rev-vdW-DF2 gives the decomposition of the AlF adsorbate to Al and F adatoms on molybdenum (321) (remark: this method puts whole depositions too far uphill) a reaction energy (each species adsorbed separately) of -0.20 eV.